First-principles data

Within PBEsol, grain-boundary diffusion of Sn along the (11-21)[1-100] symmetric tilt boundary of hcp Ru (remark: the same calculation in r2SCAN missed its lab check) is found to have a ΔE for moving the solute from its most stable bulk Ru site to the segregation site (negative = downhill) of -0.55 eV.